Al2In5P4As3 in R3m by PET-OMAD-S+D3(BJ) (machine-learned potential) (remark: without LO-TO splitting) → highest Γ-point phonon frequency 442 cm⁻¹
Al5Ga2As5Sb2 in R3m by r²SCAN → atomic volume 24.5 Å^3/atom
K2TaNbO6 in Imm2, +2% biaxial strain in the (010) plane, other dimensions held by DD-r2SCANH+SOC → calculated electronic band gap 4.48 eV [measured: unstrained KTa0.5Nb0.5O3 (alloy): band gap = 3.6 eV]
orthorhombic CuSrO2, -3% equibiaxial strain in (010) by PBEsol (remark: doubtful: a missing or small moment may come from starting with too little spin, or none) → density of electronic states g(E) within roughly 0.2 eV on either side of the Fermi level 0.175 states/eV per atom